- clean silicon (001) surface with a 2×1 reconstruction, reaction Si2H6(g) → Si2H5* + H* (dissociative adsorption) at facing atoms of two dimer rows (bare Si and bare Si), 2.36 nm² cell: transition-state theory on r2SCAN+rVV10 (remark: this method missed its lab check on barriers; a state with two lone dangling bonds may have a lower, spin-polarized form; the saddle may be that of another motion) log10 of the rate of crossing the barrier in s⁻¹ (from the gas at 1 Torr, per free site, 600 °C) 4.6, log10 of the rate of crossing the barrier in s⁻¹ (from the gas at 1 Torr, per free site, 800 °C) 4.1, log10 of the rate of crossing the barrier in s⁻¹ (from the gas at 1 Torr, per free site, 1000 °C) 3.8
- α-cristobalite SiO2(101) with 4.9 single silanols per nm², reaction O-Ru(C5H5)* + N2H4 → O-Ru(NHNH2)* + CpH (co-reactant's ligand exchange; following O-H* + RuCp2 → O-Ru(C5H5)* + CpH; the grafted Ru is bonded to one O and one OH of the surface), 1.63 nm² cell: transition-state theory on HSE06-D3(BJ)//r2SCAN+rVV10 (remark: r2SCAN+rVV10 missed its lab check on barriers; a spin crossing wasn't calculated; the products lie above the transition state) log10 of the rate of crossing the barrier in s⁻¹ (from the gas at 1 Torr, per free site, 400 °C) 2.0, log10 of the rate constant of crossing the barrier in s⁻¹ (from the adsorbed state, 100 °C) -5.1, log10 of the rate constant of crossing the barrier in s⁻¹ (from the adsorbed state, 200 °C) -1.1, log10 of the rate constant of crossing the barrier in s⁻¹ (from the adsorbed state, 300 °C) 1.4, log10 of the rate constant of crossing the barrier in s⁻¹ (from the adsorbed state, 400 °C) 3.2